Calculated properties

At the r2SCAN+rVV10 level, C12H12AgN5O5S [P-1, No. 2] shows a formation energy of -0.17 eV per atom.
According to DFT (r2SCAN), CoSn3V12 [Pmmm, No. 47] has a volume of 14.7 Å³ per atom.
At the DFT (r2SCAN) level, Pd5Sc4Ti [P4/mmm, No. 123] shows a permittivity at 633 nm (ε1) of -5.3 and a permittivity at 633 nm (ε2) of 5.9.
At the DFT (r2SCAN) level, Ge6Ti2W [C222, No. 21] shows a states at the Fermi level of 0.26 per eV per atom.